Calculated properties

bixbyite In2O3 (Ia-3), vacancy of In, charge 0, spin 1/2, on the In site with 6 O at a mean 2.19 Å, about C2 symmetry, nucleus: In with 5 O at 2.09 to 2.19 Å, 2.51 Å from the atom with the most spin, mean of 2 alike
functional: PBEsol on HSE06 geometries
remark: the isotropic part lacks core polarization
isotropic ¹¹⁵In hyperfine coupling a: -27.7 MHz
axial ¹¹⁵In hyperfine coupling b (A∥ = a + 2b): 0.68 MHz